First-principles data

oxygen vacancy in amorphous Ga2O3, sample #3, 180 atoms
functional: DD-PBE0 + transition-state theory with r²SCAN prefactors
remark: a learned potential made the glass; not checked against measurements
log D (base 10, D in cm²/s) at 100 °C with EF pinned at the CBM and trapping in the 0 charge state: -44.5
log D (base 10, D in cm²/s) at 200 °C with EF pinned at the CBM and trapping in the 0 charge state: -35.5
log D (base 10, D in cm²/s) at 300 °C with EF pinned at the CBM and trapping in the 0 charge state: -29.6
log D (base 10, D in cm²/s) at 400 °C with EF pinned at the CBM and trapping in the 0 charge state: -25.4

the gas-phase oxidative addition Rh(C2H4)2(acac) + NH3 → RhH(C2H4)2(acac)(NH2), acac: acetylacetonate
functional: r²SCAN-D4//ωB97X-D3(BJ)
remark: the same calculation in ωB97M-V missed its lab check on transition metals' reaction enthalpies
reaction enthalpy ΔHr (298 K): 99.2 kJ mol⁻¹

amorphous In-Ga-Zn oxide (In:Ga:Zn = 4:2:3), O atom (neighbours Ga at 1.80 Å (which has 4 O), Zn at 2.08 Å (4 O), In at 2.12 Å (5 O)), defect-free, quenched sample 6
functional: r²SCAN ΔSCF
remark: not checked against measurements; a learned potential made the glass
O 1s core-level shift (CLS) from the mean O binding energy in the pristine film: 0.24 eV

reaction [Ce(H2O)8]³⁺ + C2H3O2⁻ ⇌ [Ce(C2H3O2)(H2O)7]²⁺ + H2O in aqueous solution, ligand, in any protonation state: acetate
functional: PBE0-D3(BJ)/SMD//B3LYP-D4 with 12 explicit outer waters
remark: the same calculation in ωB97M-V/SMD missed its lab check; the method's mean absolute error on like measurements is 2.2 log units
log K for binding at 25 °C: 1.6

amorphous oxide with a metal composition of In:Ga:Zn = 1:1:2, H atom (neighbours Zn at 1.74 Å (which has 3 O), In at 1.90 Å (4 O); nearest O at 2.90 and 2.92 Å) at an O vacancy holding two H (charge +2; as one H on metal and a hydroxyl; the missing O was bonded to 2 In and 2 Zn; nearest metals Zn at 1.8 Å, In at 2.1 Å, In at 2.4 Å, Zn at 3.0 Å and Ga at 3.4 Å)
functional: LAK on r²SCAN geometries
remark: such values missed their lab check, which had only other elements; a learned potential made the glass
quadrupolar coupling C_Q(²H): 0.047 MHz
quadrupole asymmetry parameter η: 0.59

free-standing (110) slab of polar orthorhombic (Pca21) Hf0.5Zr0.5O2 with 3 cation layers, polarization along the c axis, alternating Hf/Zr layers, bare surfaces
functional: r²SCAN+rVV10
remark: not checked against measurements; it may have no barrier to the lower form; only metastable
mid-film polar off-centering as a proportion of bulk, measured along the bulk off-centering direction: 83 %
magnitude of the in-plane relative cation–anion displacement in the middle of the slab: 0.249 Å
magnitude of the out-of-plane cation off-centering relative to the anions at the slab center: 0.061 Å

gaseous IrCp(SMe2), name: (cyclopentadienyl)(dimethyl sulfide)iridium
functional: B2GP-PLYP-D3(BJ)//ωB97X-D3(BJ)
remark: not checked against measurements
E(neutral) − E(anion) at the anion's equilibrium geometry: 1.08 eV

polar o-Hf0.5Zr0.5O2 co-doped with cation-site Al (3.12%) and anion-site F (1.56%), zero pressure, one Zr16Hf15AlO63F SQS
functional: r²SCAN+rVV10
mean static k value at fixed strain: 22.8
static dielectric tensor component ε11 at fixed strain, with 1 along the long axis a: 19.5
κ along b (static, fixed strain): 24.5
static dielectric constant parallel to the polarization axis c at constant strain: 24.3

surface reaction SiHF2_ads → SiF2_ads + H_ads on single-crystal Ru(0001)
functional: harmonic transition-state theory on r²SCAN+rVV10//rev-vdW-DF2
remark: the same calculation in rev-vdW-DF2 missed its lab check on barriers
log₁₀(k_−1/s⁻¹), reverse step, per site with θ = 1 for each reacting adsorbate, T = 300 °C: 12.6

bare silicon (001) wafer surface, 2×1 reconstructed, reaction As4(g) → As4* (adsorption of a growth species), 2.36 nm² supercell
functional: r²SCAN+rVV10
remark: not checked against measurements
energy of the adsorbed system relative to the separated surface and adsorbate: -1.32 eV

(221) twin boundary in m-HfO2
functional: r2SCAN
shortest Hf-Hf distance: 3.02 Å
closest Hf-O distance: 1.93 Å
shortest O-O distance: 2.43 Å

gas-phase reaction ZrCl3(OEt) → ZrHCl3 + MeCHO
functional: r²SCAN-D4//PBE0-D3(BJ)
remark: not checked against measurements; the saddle lies below the separated products
ΔH^‡(298 K), single step: 212.2 kJ mol⁻¹

isolated neutral Li–Be atom pair, pair energy minus the sum of the isolated-atom energies, lowest state found
functional: scalar-relativistic r²SCAN
remark: not checked against measurements
pair potential V(r) at r = 2 Å: -0.023 eV
pair potential V(r) at r = 2.2 Å: -0.417 eV

the reaction CH3CH* + O* → CH2CH* + OH* on Pt(111)
functional: harmonic transition-state theory on rev-vdW-DF2
remark: this method missed its lab check on barriers
log10 k_fwd (s⁻¹ per site, unit coverages) at 200 °C: 2.5
log10 k_fwd (s⁻¹ per site, unit coverages) at 300 °C: 4.4
log10 k_fwd (s⁻¹ per site, unit coverages) at 400 °C: 5.7
log₁₀(k_−1/s⁻¹), reverse step, per site with θ = 1 for each reacting adsorbate, T = 300 °C: 2.9

second transition state in the aqueous cleavage of the Si-N bond of Si(NHSiH3)(NH2)2-NH2 (a cluster model of silicon nitride) by F⁻, 3 further explicit waters, etchant at 1 mol/L, associative path; at this point: H transfer
functional: B3LYP-D4/C-PCM
d(Si–N) for the bond to the leaving group: 1.899 Å
magnitude of the unstable-mode frequency: 1050 cm⁻¹

gaseous tris(dimethylamido)gallium (Ga(NMe2)3), Ga atom (bonded to 3 N), in the isolated-molecule limit
functional: r²SCAN+rVV10
d(Ga–N): 1.81 Å

aqueous-phase scission of the aluminum–antimony bond in Al(OH)2(H2O)-SbH2 (a molecular model for AlSb) by HF, extra explicit waters: 3, etchant: 1 M, path: new group binds to the metal first
functional: PBE0-D3(BJ)/SMD//B3LYP-D4
remark: this method missed its lab check; the change with temperature is unreliable; the metal has fewer neighbors than in many solids, so may react far more easily than its film; the metal may hold too few waters; ωB97M-V's barriers on metals are below measured ones
log₁₀(k_TST/s⁻¹) per bond (80 °C, [etchant] = 1 M): 6.6

reaction Cu(cod)* → Cu* + cod* on Cu(111), cod: 1,5-cyclooctadiene
functional: r²SCAN+rVV10//rev-vdW-DF2
remark: the same calculation in rev-vdW-DF2 missed its lab check
Ea from the adsorbed reactant: 1.04 eV

gaseous MnCp⁺, cation of: (cyclopentadienyl)manganese
functional: ωB97M-V//ωB97X-D3(BJ)
ground-state spin multiplicity (2S + 1): 6

freestanding anatase-phase (I41/amd) TiO2 nanosheet with (112) faces and 6 cation layers, 1 H2O adsorbed on each surface per 29 Å² cell
functional: HSE06 on r²SCAN+rVV10 geometries
remark: not checked against measurements; these methods wrongly put other TiO2 phases below rutile
excess energy over bulk rutile (space group P42/mnm) and isolated H2O at 0 K: -3.7 meV per cation
ΔE_bulk of the parent crystal vs. rutile (P42/mnm): -91.7 meV per cation

the gas-phase dissociative electron attachment e⁻ + SnCl3(OiPr) → SnCl2(OiPr)⁻ + Cl
functional: B2GP-PLYP-D3(BJ)//ωB97X-D3(BJ)
remark: not checked against measurements
Eth (thermochemical, 0 K): -0.31 eV

low-density amorphous structure of InGaZnO4 at 5.24 grams per cubic centimetre, O atom (bonded to 2 In and 1 Zn at 1.99 to 2.05 Å), defect-free, melt-quenched sample 1
functional: r²SCAN with semicore states
remark: such values missed their lab check; a learned potential made the glass
C_Q(¹⁷O): 4.96 MHz

an isolated pair of neutral Ne and Ti atoms, lowest electronic state found, relative to the separate atoms
functional: scalar-relativistic MP2
remark: not checked against measurements
pair potential V(r) at r = 2.6 Å: 0.278 eV
pair potential V(r) at r = 2.8 Å: 0.185 eV

*Ta(NH)Cl → *Ta(HCl)N on ε-TaN(10-11) (N-terminated)
functional: rev-vdW-DF2
remark: this method missed its lab check; only an estimate, as no saddle converged
Ea from the adsorbed reactant: 2.63 eV

bare W(110) slab, Mo(C6H6)2 adsorbed on a full inhibitor layer of butanethiol (bound by BuSH → C4H9* + S* + ½ H2; 2.7 per nm²), surface cell area 1.48 nm²
functional: transition-state theory on rev-vdW-DF2//r²SCAN+rVV10
remark: not checked against measurements; a structure isn't fully relaxed; with estimated vibrations
Arrhenius activation energy for molecular desorption (250 °C): 0.57 eV
decadic logarithm of the molecular desorption rate constant in s⁻¹ at 150 °C: 9.7
decadic logarithm of the molecular desorption rate constant in s⁻¹ at 250 °C: 11.0
decadic logarithm of the molecular desorption rate constant in s⁻¹ at 350 °C: 11.8

Rh(111) (clean surface), C atom (bonded to 3 H and N; one of 6 alike) of intact adsorbed ZrCp(NMe2)3, θ = 1.01 nm⁻²
functional: RPBE ΔSCF on r²SCAN+rVV10 geometries
remark: not checked against measurements
ΔBE(C 1s) vs. C bonded to 3 H and N in CpZr(NMe2)3(g), after adding the work function Φ of the adsorbate-free surface: -0.47 eV

a-Al2O3 with surface OH (rearranged structure) after OH → F exchange at 1.8 sites/nm², 1.11 nm² supercell
functional: r²SCAN+rVV10
remark: from a provisional projection; one patch of a glass that a learned potential made
⟨ICOHP⟩ of intact Al–O back bonds, before modification, surface Al sites taking up 1 added F: -5.83 eV
average Al-O back-bond ICOHP after surface modification (unbroken bonds, surface Al with 1 added F): -5.85 eV

gaseous CH3C(CH2)NCCH2, 10 Pa in N2 diluent (100 Pa)
functional: unimolecular rate theory on ωB97M-V//PBE0-D3(BJ)
remark: this method missed its lab check on main-group rates; faster routes may be missing
log k upper limit (base 10, k in s⁻¹) for total one-step unimolecular decomposition at 100 °C: -19.4
log k upper limit (base 10, k in s⁻¹) for total one-step unimolecular decomposition at 200 °C: -11.1
log k upper limit (base 10, k in s⁻¹) for total one-step unimolecular decomposition at 300 °C: -5.8
log k upper limit (base 10, k in s⁻¹) for total one-step unimolecular decomposition at 400 °C: -2.1
temperature at which the upper bound on the total single-step unimolecular decomposition rate constant reaches 0.01 s⁻¹: 405 °C

the gas-phase dissociation SeMe(iPr) → SeMe + iPr
functional: CCSD(T)//ωB97X-D3(BJ)
remark: not checked against measurements
bond dissociation energy D_0: 2.56 eV

Si(OEt)4 adsorbed on bare bixbyite In2O3(111), non-dissociative adsorption, θ = 0.56 nm⁻²
functional: ωB97M-V//r²SCAN+rVV10
remark: not checked against measurements
binding energy to the surface (negative if bound): -2.42 eV

electron-induced fragmentation of gas-phase LuO into O⁺, a neutral lutetium atom and 2 outgoing electrons
functional: PBE0-D3(BJ)//ωB97X-D3(BJ)
remark: not checked against measurements; includes a large, rough spin-orbit shift; an atom's spin-orbit lowering may be too small
Eth (thermochemical, 0 K): 20.54 eV

gas-phase reaction Si(CH3)2(N(CH3)2)2 + Si(NH2)(OSiH3)3 → Si(CH3)2(N(CH3)2)(NHSi(OSiH3)3) + HN(CH3)2, second reactant: a molecular model of an amino group on oxide; surface modeled: silicon oxynitride
functional: PW6B95-D3(BJ)//ωB97X-D3(BJ)
remark: not checked against measurements
activation enthalpy at 298 K relative to the separated reactants on the singlet surface: 100.3 kJ mol⁻¹